DFT results

[HSE06 on r²SCAN geometries] amorphous In-Ga-Zn oxide (In:Ga:Zn = 1:3:6), O atom (bonded to 1 In, 1 Ga and 1 Zn at 1.82 to 2.06 Å) (the 3rd highest in coupling of 3 such), defect-free, quenched sample 7 (remark: such values missed their lab check; a learned potential made the glass): ¹⁷O C_Q = 5.17 MHz
[HSE06 on r²SCAN geometries] amorphous mixed oxide of indium, gallium and zinc in the atomic proportions 1:3:2, O atom (bonded to 1 In and 2 Ga; 3.16 Å from the defect) at interstitial H (charge -1; as H on metal; nearest metals In at 1.9 Å, Ga at 1.9 Å, Zn at 2.0 Å, Ga at 3.1 Å and Ga at 3.3 Å) (remark: such values missed their lab check; a learned potential made the glass; usually not the lowest form at this charge): ¹⁷O C_Q = 5.92 MHz
[LAK on r²SCAN geometries] amorphous Ga2O3, O atom (bonded to 3 Ga; 2.69 Å from the defect) (the higher in coupling of 2 such) at an O vacancy (charge +2; the missing O was bonded to 3 Ga; nearest metals Ga at 1.9 Å, Ga at 2.4 Å, Ga at 2.7 Å, Ga at 3.0 Å and Ga at 3.2 Å) (remark: such values missed their lab check; a learned potential made the glass): ¹⁷O C_Q = 5.87 MHz
[HSE06 on r²SCAN geometries] amorphous In-Ga oxide (In:Ga = 1:2), O atom (bonded to 3 Ga; 3.78 Å from the defect) at interstitial H (charge -1; as a hydroxyl; nearest metals Ga at 2.4 Å, In at 2.8 Å, Ga at 2.9 Å, Ga at 3.1 Å and Ga at 3.4 Å) (remark: such values missed their lab check; a learned potential made the glass; metals trap two of the electrons, and in HSE06 such forms are almost never as stable as charge +1): ¹⁷O C_Q = 5.62 MHz
[HSE06 on r²SCAN geometries] amorphous mixed oxide of indium, gallium and zinc in the atomic proportions 3:1:1, O atom (bonded to 2 In and 1 Ga at 1.87 to 2.21 Å), melt-quench model no. 6, without defects (remark: such values missed their lab check; a learned potential made the glass): ¹⁷O C_Q = 3.72 MHz
[r2SCAN] amorphous In-Ga oxide (In:Ga = 1:1), O atom (bonded to 1 In and 2 Ga; 3.92 Å from the defect) at an O vacancy holding one H (charge -1; as H on metal; the missing O was bonded to 1 In and 3 Ga; nearest metals In at 1.5 Å, Ga at 1.7 Å, Ga at 2.1 Å, Ga at 2.7 Å and Ga at 3.0 Å) (remark: such values missed their lab check; a learned potential made the glass; metals trap two of the electrons, and in HSE06 such forms are almost never as stable as charge +1; includes a lasting rearrangement of the glass; the sign means little, as η is near 1): ¹⁷O C_Q = 4.30 MHz, ηQ = 0.96
[r2SCAN] a-InZnO (In:Zn = 2:1), O atom (bonded to 4 In; 3.62 Å from the defect) at interstitial H (charge +1; as a hydroxyl; nearest metals Zn at 2.4 Å, In at 2.6 Å, In at 2.8 Å, In at 2.9 Å and In at 3.0 Å) (remark: such values missed their lab check; a learned potential made the glass; the structure isn't a minimum in HSE06): ¹⁷O C_Q = 4.41 MHz, ηQ = 0.08
[r2SCAN] amorphous mixed oxide of indium, gallium and zinc in the atomic proportions 1:2:1, O atom (bonded to 2 Ga and 1 Zn at 1.84 to 2.14 Å), melt-quench model no. 6, without defects (remark: such values missed their lab check; a learned potential made the glass; the sign means little, as η is near 1): ¹⁷O C_Q = -4.62 MHz, ηQ = 0.90